[PET-OMAD-S (machine-learned potential)] AlCd3B8 (P6/mmm): ΔH_f = 0.37 eV/atom
[rev-vdW-DF2] Au2GeSSe2 (Cmc21) (remark: doubtful: it includes the strain energy of another functional's geometry): ΔH_f = -0.06 eV/atom
[DFT (PBEsol)] Sn7C (Cm): ΔH_f = 0.42 eV/atom
[r²SCAN+D3(BJ)] SrSc2O4 (Fd-3m): ΔH_f = -3.64 eV/atom
[MS2] MoTiGeSi3 (C2) (remark: doubtful: it includes the strain energy of another functional's geometry): ΔH_f = -0.35 eV/atom
[WC] Ga2Co2La (I4/mmm) (remark: doubtful: it includes the strain energy of another functional's geometry): ΔH_f = -0.40 eV/atom
[DFT (PBEsol)] In7P2As2Sb3 (R3m): ΔH_f = -0.10 eV/atom
[PET-OMAD-S (machine-learned potential)] AgY2RbS4 (P-6m2): ΔH_f = -1.60 eV/atom
[mBEEF] chalcopyrite MgSiAs2 (I-42d): ΔH_f = -0.42 eV/atom
[WC] InZn2Ca (Fm-3m): ΔH_f = -0.24 eV/atom
[BEEF-vdW] Nb3ZrC2P2 (P3m1) (remark: doubtful: it includes the strain energy of another functional's geometry): ΔH_f = -0.91 eV/atom
[MS1] SrCaAl4O8 (Pm): ΔH_f = -3.16 eV/atom
[PBEsol+D3] ZnCaOS (P63mc): ΔH_f = -2.05 eV/atom
[hybrid DFT (HSE06)] Al3Au4 (I4/mmm): ΔH_f = -0.38 eV/atom
[PET-MAD-S 1.6 (machine-learned potential)] W2CuGa (Pmmm): ΔH_f = 0.31 eV/atom
[r²SCAN+D3(BJ)-ATM] La3O4Br (P4/mmm): ΔH_f = -3.58 eV/atom
[DFT (PBEsol)] TaIr2Cu (I4/mmm): ΔH_f = -0.43 eV/atom
[r²SCAN+rVV10] K2BaCd2O4 (C2/m) (remark: doubtful: it includes the strain energy of another functional's geometry): ΔH_f = -1.67 eV/atom
[DFT (r2SCAN)] Al2AgO3Br (Cm): ΔH_f = -2.21 eV/atom
[SevenNet-l3i5 (machine-learned potential)] ordered Ba1.5Sr0.5Au2Sn (C2): ΔH_f = -0.74 eV/atom
[DFT (r2SCAN)] ordered Ga0.625Al0.375Sb0.25As0.75 (Amm2): ΔH_f = -0.43 eV/atom
[DFT (r2SCAN)] SrZnC2O6 (R-3): ΔH_f = -2.02 eV/atom
[SG4] ScInS2 (R3m): ΔH_f = -1.27 eV/atom
[DFT (PBEsol)] La3HfSc2Ga6 (Cmmm) (remark: doubtful: it relaxed to a cell whose proportions differ from the given one's by over 8%): ΔH_f = -0.56 eV/atom